First-principles data

At the r²SCAN level, the L12 niobium trialuminide (111) surface shows a WF of 4.49 eV. When NbAl3 (I4/mmm) is measured, the work function is 3.42 eV.
According to r2SCAN+rVV10, the (310) surface of Ta5W4 (I4/mmm) has a WF of 4.07 eV.
At the r²SCAN level, the (210) facet of ZrGe (zirconium monogermanide) (#62) shows a WF of 4.12 eV.
At the r²SCAN level, the (116) surface of ThCu2Si2 (I4/mmm) shows a WF of 3.90 eV.
At the r²SCAN level, the Hf₃Cu₄Ga₄ (121) surface (#71) shows a WF of 4.50 eV.
According to r²SCAN, the CaF2-type cobalt disilicide (111) surface (no spin) has a WF of 5.24 eV. As measured, CoSi2 (Fm-3m) has a work function of 4.4 eV.
According to PBEsol, the La₃MgN (211) surface (#221) has a WF of 2.59 eV.
At the r²SCAN level, the Ca₂RuGe₂ (201̄) surface (#12) shows a WF of 2.45 eV.
At the r²SCAN level, the (40-1) surface of Dy2BC (C2/m) shows a WF of 3.14 eV.
At the r²SCAN level, the (011) surface of Ca2InN (Cmcm) shows a WF of 2.92 eV.
At the PBEsol level, the UMn (331) surface (#227) shows a WF of 4.01 eV.
According to r²SCAN, the Ti₄Al₂ON (101̄1) surface (#164) has a WF of 4.01 eV.